Task: estimate the BEEF-vdW result for FrPdO2 in Cmcm (remark: doubtful: it includes the strain energy of another functional's geometry).
Answer: formation energy -0.9 eV atom⁻¹

Q: What does DFT (PBEsol) give for C1 N2 Zr4 in I-4m2, tetragonal?
A: The formation energy is -1.4 eV atom⁻¹.

Task: estimate the hybrid DFT (HSE06) result for the zinc phosphide ZnP2 in I4122, tetragonal (remark: doubtful: it includes the strain energy of another functional's geometry).
Answer: formation energy -0.2 eV atom⁻¹
When ZnP2 (tetragonal, P41212) is measured, the formation enthalpy is -101.7 kJ/mol, or -0.3513 eV/atom (298 K).

Task: estimate the DFT (r2SCAN) result for Sr2Bi2O7 in Imma.
Answer: formation energy -1.9 eV atom⁻¹

Task: estimate the DFT (PBEsol) result for As4 Ga1 In4 P1 in Imm2, orthorhombic.
Answer: formation energy -0.2 eV atom⁻¹

Task: estimate the DFT (PBEsol) result for the copper indium gallium oxide Cu2InGaO4 in C2/m, monoclinic.
Answer: formation energy -1.3 eV atom⁻¹

Task: estimate the DFT (r2SCAN) result for In2Al2N3As in Cm.
Answer: formation energy -0.5 eV atom⁻¹

Task: estimate the DFT (PBEsol) result for intermetallic ScAgCuZn in F-43m, cubic.
Answer: formation energy -0.2 eV atom⁻¹

Task: estimate the DFT (r2SCAN) result for the lithium magnesium mercury arsenide LiMgHgAs in F-43m, cubic.
Answer: formation energy -0.4 eV atom⁻¹

Q: What does RPA@r²SCAN give for the hafnium titanium carbide HfTi3C4 in Pm-3m, cubic?
A: The formation energy is -0.9 eV atom⁻¹.

Q: What does hybrid DFT (HSE06) give for intermetallic Rh2PtIn in P4/mmm, tetragonal?
A: The formation energy is -0.4 eV atom⁻¹.

Task: estimate the RPA@r²SCAN result for the calcium iridium gallium nitride Ca2IrGaN in P4/mmm, tetragonal.
Answer: formation energy -0.5 eV atom⁻¹

Task: estimate the DFT-LDA result for Ga5Al3N7As in P3m1 (remark: doubtful: it includes the strain energy of another functional's geometry).
Answer: formation energy -0.9 eV atom⁻¹

Task: estimate the r²SCAN+rVV10 result for beta-MgAgSb in P4/nmm.
Answer: formation energy -0.2 eV atom⁻¹

Q: What does DFT (r2SCAN) give for Ag4 S1 Se7 Si2 Zn2 in P1, triclinic?
A: The formation energy is -0.5 eV atom⁻¹.

Q: What does hybrid DFT (HSE06) give for Y8Ru2CoNi in P422?
A: The formation energy is -0.2 eV atom⁻¹.